First-principles data

Calculations on the reaction O-H* + MoF6 → O-MoF5* + HF (with that O pulled off the surface) on hydroxylated monoclinic HfO2(-111), with 2.3 terminal OH and 2.3 bridging OH per nm² (1.31 nm² cell) with HSE06-D3(BJ)//r2SCAN+rVV10 (remark: r2SCAN+rVV10 missed its lab check on barriers; a lower path may exist) yield a transition-state level, with the zero of energy at the separated reactants of -1.83 eV.
With optB88-vdW//r2SCAN+rVV10, we obtain for the reaction Ta(NtBu)(NMe2)3 → Ta(NtBu)(NMe2)2* + NMe2* (Ta(NtBu)(NMe2)3 = (tert-butylimido)tris(dimethylamido)tantalum) at a full inhibitor layer of butanethiol (bound by BuSH → C4H9S* + ½ H2; 6.1 per nm²) on W(110) (clean surface) (1.48 nm² cell) (remark: not checked against measurements; from a constrained structure, not a true saddle) a transition-state level, with the zero of energy at the separated reactants of 8.13 eV, an activation barrier relative to the adsorbed state of 8.94 eV and a TS energy on the inhibited surface relative to that on the uninhibited surface, each at its best site of 11.85 eV.
With optB88-vdW//r2SCAN+rVV10, we obtain for the reaction [C6H5N]H* + MoO2Cl2 → [C6H5N]MoOCl2(OH)* at a full inhibitor layer of aniline (bound by aniline + OH* → C6H6N* + H2O; 3.6 per nm²) on w-CoO(0001) with a bridging OH density of 5.7 × 10¹⁴ cm⁻² (Co native oxide model) (1.40 nm² cell) (remark: not checked against measurements; an unconfirmed saddle; its electronic state is in doubt; this method nearly closes the oxide's gap) a transition-state level, with the zero of energy at the separated reactants of 0.32 eV and an activation barrier relative to the adsorbed state of 2.42 eV.
With optB88-vdW//r2SCAN+rVV10, we obtain for the reaction AlCl3 → AlCl2* + Cl* at a full inhibitor layer of aniline (bound by aniline → C6H6N* + ½ H2; 5.4 per nm²), less one molecule per cell, on Cu(111) (clean surface) (1.48 nm² cell) (remark: not checked against measurements; from a constrained structure, not a true saddle; the top may be a constrained point on the way into the layer) a transition-state level, with the zero of energy at the separated reactants of -0.20 eV and a TS energy on the inhibited surface relative to that on the uninhibited surface, each at its best site of 0.83 eV.
Calculations on the reaction Mo(CO)6 → Mo(CO)5* + CO* at a full inhibitor layer of benzenethiol (bound by PhSH → C6H5S* + ½ H2; 2.8 per nm²), less one molecule per cell, on clean TiN (100) facet (1.78 nm² cell) with rev-vdW-DF2//r2SCAN+rVV10 (remark: not checked against measurements; the inhibitors move aside, over an unknown barrier) yield a transition-state level, with the zero of energy at the separated reactants of 0.23 eV, a TS energy on the inhibited surface relative to that on the uninhibited surface, each at its best site of 0.81 eV and an energy of the adsorbed products relative to the separated reactants of -0.68 eV.
With rev-vdW-DF2//r2SCAN+rVV10, we obtain for the reaction O-[C3H9Si]* + Si(NCO)4 → O-Si(NCO)3* + [C3H9Si]NCO at a full inhibitor layer of (dimethylamino)trimethylsilane (bound by SiMe3(NMe2) + H* → SiC3H9* + C2H7N; 0.7 per nm²) on methylated a-SiO₂ slab modeling SiOCH, bearing 2.8 Si-CH₃ groups and 1.4 OH groups per nm² (1.45 nm² cell) (remark: not checked against measurements; one patch of a glass that a learned potential made; the slab may have a lower form) a transition-state level, with the zero of energy at the separated reactants of 1.75 eV, an activation barrier relative to the adsorbed state of 2.40 eV, an energy of the adsorbed products relative to the separated reactants of -0.66 eV and a net reaction energy with reactants and products at infinite separation of -0.35 eV.
Calculations on the reaction MoF6 → MoF4* + F* + F* at a full inhibitor layer of butanal (bound by butanal → C4H7O* + ½ H2; 5.9 per nm²) on Mo(110) (clean surface) (1.54 nm² cell) with optB88-vdW//r2SCAN+rVV10 (remark: not checked against measurements; the inhibitors move aside, over an unknown barrier; the top may be a constrained point on the way into the layer) yield a transition-state level, with the zero of energy at the separated reactants of 0.36 eV.
Calculations on the reaction Ru(tmm)(CO)3 → Ru(tmm)(CO)2* + CO* (Ru(tmm)(CO)3 = tricarbonyl(trimethylenemethane)ruthenium) at a full inhibitor layer of butanoic acid (bound by nPrCOOH → C4H7O2* + ½ H2; 6.3 per nm²) on Ru(0001) (clean surface) (1.57 nm² cell) with optB88-vdW//r2SCAN+rVV10 (remark: not checked against measurements; a surface atom is drawn up, over an unknown barrier; the inhibitors move aside, over an unknown barrier; the top may be a constrained point on the way into the layer) yield a transition-state level, with the zero of energy at the separated reactants of 6.34 eV and a TS energy on the inhibited surface relative to that on the uninhibited surface, each at its best site of 9.49 eV.
With r2SCAN+rVV10, we obtain for the reaction O-H* + MoO2Cl2 → O-MoO2Cl* + HCl at a full inhibitor layer of (dimethylamino)dimethyl(octyl)silane (bound by SiMe2(nOct)(NMe2) + H* → SiC10H23* + C2H7N; 2.7 per nm²), less one molecule per cell, on a-Al₂O₃ (7.2 OH/nm²) (1.11 nm² cell) (remark: not checked against measurements; one patch of a glass that a learned potential made; the slab has a lower form; the top may be a constrained point on the way into the layer) a transition-state level, with the zero of energy at the separated reactants of -0.39 eV.
Calculations on the reaction O-H* + HfCp(NMe2)3 → O-Hf(C5H5)(NMe2)2* + HNMe2 (HfCp(NMe2)3 = (cyclopentadienyl)tris(dimethylamido)hafnium) on hydroxylated hexagonal La₂O₃(0001) slab with a surface OH concentration of 10.0 nm⁻² (1.20 nm² cell) with ωB97M-V//r2SCAN+rVV10 (remark: r2SCAN+rVV10 missed its lab check on barriers; the slab has a lower form; the surface has many forms, and lower ones may exist) yield a transition-state level, with the zero of energy at the separated reactants of -1.06 eV.